Computed values

PdTl2 in I4/mcm, No. 140; HSE06 (remark: doubtful: it includes the strain energy of another functional's geometry); formation energy -0.26 eV atom⁻¹
Pb2HgO2Cl2(110) slab in C2/m, No. 12, 7.3 Å thin film; PBEsol; ionization energy 6.77 eV
La2Mn2O3Se2(100) slab in I4/mmm, No. 139, 4.0 Å thin film; PBEsol (remark: not the ground state); largest local spin magnetic moment μ_spin 4.102 Bohr magnetons
InAl4As3Sb2 in Cm, No. 8, As(Al)^{0} (next to 2 As and 2 Sb), 30-atom cell, chemical potentials of the pure elements; r2SCAN; ΔEf 2.05 eV
AgCuInGaSe2Te2 in C2, No. 5; PET-MAD-S 1.6 (machine-learned potential); V/N 27.6 A^3/atom
Au3Ag8(100) slab in C2/m, No. 12, 4.4 Å thin film; SevenNet-l3i5 (machine-learned potential); specific surface energy 1.01 J/m^2
Ni5Ge(100) slab in Cmmm, No. 65, 5.3 Å thin film; r2SCAN; specific surface energy 2.21 J/m^2
WSb2S in C2/m; LDA; DOS near EF (about ±0.2 eV) 0.165 states/eV per atom
MgCu3Zn9 in P-1, No. 2, Va(Cu)^{0} (next to 10 Zn), 26-atom cell, chemical potentials of the pure elements; PET-OMat-S (machine-learned potential); ΔEf 0.49 eV
Ca2TiPd3Sb4 in C222, No. 21; MS-B86bl; DOS near EF (about ±0.4 eV) 0.400 states/eV per atom; spin polarization near the Fermi level 18.63 %; largest local spin magnetic moment μ_spin 0.487 Bohr magnetons
BaAl2Ti2O8 in P-3, No. 147, Va(Ti)^{0}, 26-atom cell, chemical potentials of the pure elements; HSE06 (remark: doubtful: it includes the strain energy of another functional's geometry); ΔEf 16.42 eV
Sc4ZnN3 in P63/mmc; LDA; DOS near EF (about ±0.4 eV) 0.414 states/eV per atom
ScPt2Zn in P63/mmc; r2SCAN; formation energy -1.01 eV atom⁻¹
Cu3Zn(10-10) slab in P63/mmc, No. 194, 8.8 Å thin film; BEEF-vdW; vacuum work function 4.77 eV
Nb3Al2(100) slab in P4/mbm, No. 127, 13.9 Å thin film; AM05; DOS near EF (about ±0.2 eV) 0.683 states/eV per atom
TaMoC2 in P3, No. 143, Zr(Ta) (site 1 of 3), 1/9 substitution; PBEsol; DOS near EF (about ±0.4 eV) 0.319 states/eV per atom